{"compound": "α-Al2O3", "space_group": "R-3c", "system": "Au on Al's site, charge -1, spin 1/2, about C1 symmetry, nucleus: Al with 6 O at 1.84 to 2.01 Å, 2.86 Å from the atom with the most spin", "method": "DFT-HSE06", "remark": "the isotropic part lacks core polarization", "²⁷Al isotropic hyperfine coupling constant [MHz]": -6.00, "²⁷Al anisotropic hyperfine constant b (A∥ = a + 2b) [MHz]": 0.50}
{"compound": "wurtzite AlN", "space_group": "P63mc, hexagonal", "system": "Sr dopant on an Al site, charge 0, spin 1/2, about Cs symmetry, nucleus: Al with 4 N at 1.86 to 1.93 Å, 1.93 Å from the atom with the most spin", "method": "r²SCAN on HSE06 geometries", "remark": "the isotropic part lacks core polarization", "²⁷Al isotropic hyperfine coupling constant [MHz]": -18.9, "²⁷Al anisotropic hyperfine constant b (A∥ = a + 2b) [MHz]": 0.61}
{"compound": "monoclinic ZrO2", "system": "Al dopant on a Zr site complexed with a C dopant on an O site, charge +2, spin 1/2, on the O site with 3 Zr at a mean 2.09 Å, about C1 symmetry, nucleus: Al with 4 O at 1.81 to 1.94 Å and 1 C at 1.94 Å, part of the defect, 1.94 Å from the atom with the most spin", "method": "r²SCAN on HSE06 geometries", "remark": "the isotropic part lacks core polarization", "²⁷Al isotropic hyperfine coupling constant [MHz]": 94.4, "²⁷Al anisotropic hyperfine constant b (A∥ = a + 2b) [MHz]": 7.82}
{"compound": "cassiterite (SnO2)", "system": "Al dopant on a Sn site complexed with an Al dopant on a Sn site, charge -1, spin 1/2, about Cs symmetry, nucleus: Al with 6 O at 1.89 to 2.11 Å, part of the defect, 2.11 Å from the atom with the most spin", "method": "DD-PBE0 on HSE06 geometries", "remark": "the isotropic part lacks core polarization", "²⁷Al isotropic hyperfine coupling constant [MHz]": -13.4, "²⁷Al anisotropic hyperfine constant b (A∥ = a + 2b) [MHz]": 0.86}